| formula | space group | theory | remark | ω_max(Γ) [cm⁻¹] |
|---|---|---|---|---|
| AgLaSrGe | #216 | MACE-MPA-0 (machine-learned potential) | without LO-TO splitting | 125 |
| Zn2HgS2Se | #44 | Stillinger-Weber (force field) | without LO-TO splitting | 446 |